Calculated properties

hexagonal LaPt6Ge3Si in P-6m2 by r²SCAN → Fermi-level DOS projected onto La 5d orbitals (per eV per La atom) 0.29, Fermi-level DOS projected onto La 4f orbitals (per eV per La atom) 0.037, Fermi-level DOS projected onto Pt 5d orbitals (per eV per Pt atom) 0.20, Fermi-level DOS projected onto Ge 4s orbitals (per eV per Ge atom) 0.040, Fermi-level DOS projected onto Ge 4p orbitals (per eV per Ge atom) 0.15, Fermi-level DOS projected onto Si 3p orbitals (per eV per Si atom) 0.25